Calculated properties

r2SCAN+rVV10 gives a free-standing ZrO2 slab (parent phase: polar orthorhombic Pca21, orientation: (011), cation layers: 8) (top and bottom surfaces each with 1 adsorbed HCl per 38 Å² cell, polar direction c) (remark: not checked against measurements; it may have no barrier to the lower form; only metastable) an average Bader charge per cation in cation layer 1 from the P+ surface of 2.61 e, an average Bader charge per cation in cation layer 2 from the P+ surface of 2.68 e, an average Bader charge per cation in cation layer 3 from the P+ surface of 2.67 e, an average Bader charge per cation in cation layer 4 from the P+ surface of 2.68 e, an average Bader charge per cation in cation layer 5 from the P+ surface of 2.68 e and an average Bader charge per cation in cation layer 6 from the P+ surface of 2.68 e.
r2SCAN+rVV10 predicts that a free-standing HfO2 slab (parent phase: polar orthorhombic Pca21, orientation: (011), cation layers: 8) (c as polar axis, positive polar surface decorated with Cl⁻ and negative one with H⁺, areal density 1 per 37 Å² each) (remark: not checked against measurements) has an average Bader charge per cation in cation layer 1 from the P+ surface of 2.59 e, an average Bader charge per cation in cation layer 2 from the P+ surface of 2.64 e, an average Bader charge per cation in cation layer 3 from the P+ surface of 2.66 e, an average Bader charge per cation in cation layer 4 from the P+ surface of 2.66 e, an average Bader charge per cation in cation layer 5 from the P+ surface of 2.66 e and an average Bader charge per cation in cation layer 6 from the P+ surface of 2.66 e.
r2SCAN+rVV10 predicts that a vacuum-separated Hf0.5Zr0.5O2 (-111) slab containing 3 cation layers and constructed from the monoclinic structure (space group P21/c) (alternating planes of hafnium and zirconium, lateral lattice allowed to relax, areas as originally cut, pristine surfaces) (remark: not checked against measurements) has an average cation Bader charge in cation layer 1 from the surface (averaged over both surfaces) of 2.63 e and an average cation Bader charge in cation layer 2 from the surface (averaged over both surfaces) of 2.66 e.